Computed values

When gaseous Ga(OH)2 (name: dihydroxogallium) is calculated with ωB97M-V//ωB97X-D3(BJ), the proportion of Ga 4s character in the vertically ionised molecular orbital is 43 %, the proportion of O 2p character in the vertically ionised molecular orbital is 32 %, the proportion of Ga 4p character in the vertically ionised molecular orbital is 16 %, the proportion of the orbital vacated on vertical ionisation lying outside the occupied shells of the free atoms is 7 % and the r_rms of the orbital vacated on vertical ionisation is 1.7 Å.
We ran ωB97M-V//ωB97X-D3(BJ) on gaseous GaMeBr (name: bromo(methyl)gallium) and found that its proportion of Ga 4s character in the vertically ionised molecular orbital is 30 %, its proportion of Ga 4p character in the vertically ionised molecular orbital is 26 %, its proportion of C 2p character in the vertically ionised molecular orbital is 16 %, its proportion of Br 4p character in the vertically ionised molecular orbital is 16 %, its proportion of the orbital vacated on vertical ionisation lying outside the occupied shells of the free atoms is 7 % and its r_rms of the orbital vacated on vertical ionisation is 2.0 Å.
When gaseous GaFCl (name: chlorofluorogallium) is calculated with ωB97M-V//ωB97X-D3(BJ), the proportion of Ga 4s character in the vertically ionised molecular orbital is 46 %, the proportion of Cl 3p character in the vertically ionised molecular orbital is 22 %, the proportion of Ga 4p character in the vertically ionised molecular orbital is 15 %, the proportion of F 2p character in the vertically ionised molecular orbital is 10 %, the proportion of the orbital vacated on vertical ionisation lying outside the occupied shells of the free atoms is 6 % and the r_rms of the orbital vacated on vertical ionisation is 1.8 Å.
We ran ωB97M-V//ωB97X-D3(BJ) on gaseous Ga(Me-amd) (name: (N,N'-dimethylacetamidinato)gallium) and found that its proportion of Ga 4s character in the vertically ionised molecular orbital is 38 %, its proportion of N 2p character in the vertically ionised molecular orbital is 26 %, its proportion of Ga 4p character in the vertically ionised molecular orbital is 21 %, its proportion of C 2p character in the vertically ionised molecular orbital is 6 % and its r_rms of the orbital vacated on vertical ionisation is 2.0 Å.
We ran ωB97M-V//ωB97X-D3(BJ) on gaseous Ga(O2CH)2 (name: bis(formato)gallium) and found that its proportion of Ga 4s character in the vertically ionised molecular orbital is 40 %, its proportion of O 2p character in the vertically ionised molecular orbital is 25 %, its proportion of Ga 4p character in the vertically ionised molecular orbital is 25 %, its proportion of the orbital vacated on vertical ionisation lying outside the occupied shells of the free atoms is 5 % and its r_rms of the orbital vacated on vertical ionisation is 1.8 Å.
We ran ωB97M-V//ωB97X-D3(BJ) on gaseous Ga(NCO)2 (name: bis(isocyanato)gallium) and found that its proportion of Ga 4s character in the vertically ionised molecular orbital is 41 %, its proportion of N 2p character in the vertically ionised molecular orbital is 20 %, its proportion of Ga 4p character in the vertically ionised molecular orbital is 19 %, its proportion of O 2p character in the vertically ionised molecular orbital is 8 %, its proportion of the orbital vacated on vertical ionisation lying outside the occupied shells of the free atoms is 5 % and its r_rms of the orbital vacated on vertical ionisation is 2.0 Å.
When gaseous GaMe(OSiMe3) (name: methyl(trimethylsiloxo)gallium) is calculated with ωB97M-V//ωB97X-D3(BJ), the proportion of Ga 4s character in the vertically ionised molecular orbital is 30 %, the proportion of Ga 4p character in the vertically ionised molecular orbital is 27 %, the proportion of C 2p character in the vertically ionised molecular orbital is 17 %, the proportion of O 2p character in the vertically ionised molecular orbital is 11 %, the proportion of the orbital vacated on vertical ionisation lying outside the occupied shells of the free atoms is 7 % and the r_rms of the orbital vacated on vertical ionisation is 1.9 Å.
When gaseous Ga(hfac) (name: (hexafluoroacetylacetonato)gallium) is calculated with ωB97M-V//ωB97X-D3(BJ), the proportion of Ga 4s character in the vertically ionised molecular orbital is 59 %, the proportion of O 2p character in the vertically ionised molecular orbital is 18 %, the proportion of Ga 4p character in the vertically ionised molecular orbital is 12 % and the r_rms of the orbital vacated on vertical ionisation is 1.8 Å.